First-principles data

binary-encounter-Bethe (BEB) theory on G0W0 levels//ωB97X-D3(BJ) predicts that gaseous TeMe(NiPr2) (name: (diisopropylamido)(methyl)tellurium) (remark: not checked against measurements) has an electron-impact ionization rate constant (Maxwellian EEDF, T_e = 2 eV) of 1.6e-15 m³/s, an electron-impact ionization rate constant (Maxwellian EEDF, T_e = 3 eV) of 9.4e-15 m³/s, an electron-impact ionization rate constant (Maxwellian EEDF, T_e = 5 eV) of 5e-14 m³/s and an electron-impact ionization rate constant (Maxwellian EEDF, T_e = 10 eV) of 2.3e-13 m³/s.
LAK on r²SCAN geometries gives a Ga atom (neighbours O at 1.82, 1.84, 1.86 and 1.86 Å; nearest metal Ga at 2.97 Å; 4.01 Å from the defect) at an O vacancy holding one H (charge 0; as H on metal; the missing O was bonded to 3 Ga; nearest metals Ga at 1.9 Å, Ga at 2.1 Å, Ga at 2.1 Å, Ga at 3.1 Å and Ga at 3.6 Å) in amorphous Ga2O3 (remark: not checked against measurements; a learned potential made the glass; the isotropic part lacks core polarization; this form is never the stable one in HSE06) an isotropic average Tr(A)/3 of the ⁶⁹Ga hyperfine tensor of 157 MHz, a ⁶⁹Ga hyperfine tensor principal component with the smallest absolute value of 152 MHz, an intermediate-magnitude principal value of the ⁶⁹Ga hyperfine tensor of 152 MHz and a principal value of A(⁶⁹Ga) with the largest magnitude of 167 MHz.
r²SCAN+rVV10//rev-vdW-DF2 gives HCOOH* → HCOO* + H* on Ir(211) at an hfac precoverage of 1.6 nm⁻² (1.82 nm² cell, hfac: hexafluoroacetylacetonate) (remark: the same calculation in rev-vdW-DF2 missed its lab check on clean surfaces' barriers) an activation energy from the adsorbed reactant of 0.43 eV and a reverse reaction barrier with respect to separately adsorbed products of 1.44 eV.
PBEsol ΔSCF on r²SCAN+rVV10 geometries predicts that an N atom (bonded to 3 H, and to Hf of the surface; donating an H bond to O) of intact adsorbed NH3 on aminated (001)-oriented monoclinic HfO₂ with surface densities of 3.8 nm⁻² for bridging NH₂ and 3.8 nm⁻² for bridging OH (at a coverage of 0.95/nm²) (remark: not checked against measurements; the surface is metastable, as it has a lower form) has a N 1s BE shift from N with 3 bonded H neighbors in NH₃ vapor of -0.59 eV.
LAK on r²SCAN geometries gives a Ga atom (bonded to 4 O; 3.92 Å from the defect) at an O vacancy holding one H (charge -1; as H on metal; the missing O was bonded to 3 Ga; nearest metals Ga at 1.7 Å, Ga at 1.8 Å, Ga at 2.2 Å, In at 3.2 Å and Ga at 3.4 Å) in indium gallium oxide (amorphous, 1 In per 5 Ga) (remark: such values missed their lab check; a learned potential made the glass; metals trap two of the electrons, and in HSE06 such forms are almost never as stable as charge +1; the sign means little, as η is near 1) a ⁷¹Ga C_Q of -21.0 MHz.
HSE06 on r²SCAN geometries gives a Zn atom (bonded to 4 O; 3.21 Å from the defect) at an O vacancy (charge 0; the missing O was bonded to 2 In and 1 Zn; nearest metals In at 1.9 Å, Zn at 2.3 Å, Zn at 2.6 Å, In at 2.7 Å and Zn at 3.2 Å) in amorphous In-Ga-Zn-O (In:Ga:Zn = 2:1:2) (remark: such values missed their lab check; a learned potential made the glass; it may ionize in a larger cell) a nuclear quadrupole coupling constant C_Q of ⁶⁷Zn of -25.9 MHz.
HSE06 on r²SCAN+rVV10 geometries gives antipolar orthorhombic Pbca Hf₀.₅Zr₀.₅O₂ with cation fractions of 6.25% barium and 12.5% tantalum (zero pressure, one Hf₁₃Zr₁₃Ta₄Ba₂O₆₄ SQS) (remark: not checked against measurements) an E − E_Pca2_1 of -12.7 meV per formula unit.
RPBE ΔSCF on r²SCAN+rVV10 geometries predicts that a Si atom (in C3H10NSi; bonded to N and 3 C) of reacted SiMe3(NHSiMe3) (split into C3H9Si (on Si) and C3H10NSi (on Si)) on pristine (010) facet of Pnma NiSi (smallest lattice constant b) (at a coverage of 0.44/nm²) (remark: its lab check passed, but had no case like this; the thin slab distorts; the surface is metastable, as it has a lower form; other products may be lower) has an E_B(Si 2p3/2) (E_F = 0, calibrated to one experimental line) of 100.43 eV and a Si 2p3/2 binding energy shift relative to the substrate peak of 0.75 eV.
HSE gives a nitrogen atom occupying an oxygen lattice site paired with a nitrogen atom occupying an oxygen lattice site in hafnon (HfSiO₄) (charge +1, spin 1/2, about C1 symmetry, nucleus: N with 1 N at 1.37 Å, 1 Si at 1.76 Å and 2 Hf at 2.25 to 2.39 Å, part of the defect, 1.37 Å from the atom with the most spin) (remark: a lower, rearranged state exists) a smallest-magnitude principal value of the ¹⁴N hyperfine tensor of -0.73 MHz, a nitrogen-14 hyperfine interaction tensor eigenvalue with the middle absolute value of -1.31 MHz, a largest-magnitude principal value of the ¹⁴N hyperfine tensor of 36.5 MHz and a core-polarization correction to the ¹⁴N Fermi-contact hyperfine coupling of -11.5 MHz.
HSE gives As vacancy close to the In₀.₅Ga₀.₅As(110)/Al₂O₃ interface (at 9.1 Å into In₀.₅Ga₀.₅As off interface 2, the In₀.₅Ga₀.₅As (110) lower face bordering Al₂O₃, with bonds to 2 Ga and 2 In) (remark: one site in one model; one charge is only metastable; the defect moves or rebonds away from this site; this method missed its lab check) an E(-1/-3) − E_V, with E_V of In₀.₅Ga₀.₅As of 1.11 eV, a (-1/-3) charge transition level below the CBM of In₀.₅Ga₀.₅As of -0.59 eV, a -1/-3 CTL referenced to the VBM of amorphous Al₂O₃ of 4.48 eV, a (-1/-3) charge transition level below the CBM of amorphous Al₂O₃ of 0.96 eV, an E(-2/-3) − E_V, with E_V of In₀.₅Ga₀.₅As of 1.03 eV and a (-2/-3) charge transition level below the CBM of In₀.₅Ga₀.₅As of -0.51 eV.
PBEsol at r²SCAN's lattice gives N on O's site next to interstitial H in alpha-quartz GeO2 [P3121] (charge 0, C1 symmetry) a H···O distance from the defect H atom to the nearest acceptor it points toward of 2.159 Å and a N–H bond length at the defect of 1.036 Å.
r²SCAN+rVV10 predicts that rock salt-type Al₀.₇₅Sc₀.₂₅N:Zn,Zr (4.17% Zn, 4.17% Zr, relative to all cations) (zero pressure, one Al₃₂Sc₁₂Zr₂Zn₂N₄₈ SQS) (remark: not checked against measurements) has a cell parameter a of 4.211 Å.
r²SCAN predicts that a Zn atom (bonded to 4 O; 3.97 Å from the defect) at an O vacancy holding one H (charge -1; as H on metal; the missing O was bonded to 3 In; nearest metals In at 1.7 Å, In at 2.3 Å, In at 2.5 Å, In at 3.0 Å and In at 3.0 Å) in indium zinc oxide (amorphous, 2 In per 1 Zn) (remark: such values missed their lab check; a learned potential made the glass; the structure isn't a minimum in HSE06; it may ionize in a larger cell; metals trap two of the electrons, and in HSE06 such forms are almost never as stable as charge +1) has a nuclear quadrupole coupling constant C_Q of ⁶⁷Zn of -19.5 MHz and a quadrupole asymmetry parameter η of 0.87.
transition-state theory on PBEsol gives one adsorbed C atom on an Rh(110) substrate (remark: the same calculation in r2SCAN+rVV10 missed its lab check on barriers) a site-to-site jump frequency per path along the easiest direction at 25 °C of 0.17 s⁻¹, a site-to-site jump frequency per path along the easiest direction at 100 °C of 110 s⁻¹, a site-to-site jump frequency per path along the easiest direction at 250 °C of 170000 s⁻¹ and a site-to-site jump frequency per path along the easiest direction at 400 °C of 1.1e+07 s⁻¹.
r²SCAN gives an In atom (bonded to 5 O; to 6 O without the defect; 3.87 Å from the defect) at interstitial H (charge +1; as a hydroxyl; nearest metals Ga at 2.4 Å, In at 2.6 Å, Ga at 2.7 Å, Ga at 3.1 Å and Ga at 3.2 Å) in amorphous In-Ga-Zn-O (In:Ga:Zn = 3:2:1) (remark: not checked against measurements; a learned potential made the glass; includes a lasting rearrangement of the glass; without the cell's charged background, about 0.2 eV higher per unit of positive charge; with the core hole its sign may differ) an In 1s binding energy shift without final-state effects, relative to the In average in the defect-free film of 0.30 eV and an In 1s binding energy shift in the initial-state approximation, relative to the same atom without the defect of 0.08 eV.
r²SCAN+rVV10 predicts that one H atom on free-standing graphene with a six-atom hole (one ring) whose 6 rim atoms are replaced by O (remark: barely checked against measurements) has an adsorption energy at the most favorable site (isolated-atom reference, positive if exothermic) of 1.56 eV, an energy relative to ½ H₂, at its deepest site of 0.77 eV and a ΔE vs a pristine-sheet adatom (deepest site) of -0.71 eV.